DFT results

According to r2SCAN+rVV10, the reaction SbH3(g) → SbH2* + H* (dissociative adsorption; SbH2 goes to the Ge atom and H to the Sn atom) at neighbouring atoms of two dimers in one row (bare Ge and bare Sn) on 2×1-reconstructed clean Ge(001) (in-plane supercell area 2.56 nm²) has a Sb-Ge internuclear distance across the new bond in the optimized product structure of 2.65 Å and a H-Sn internuclear distance across the new bond in the optimized product structure of 1.72 Å.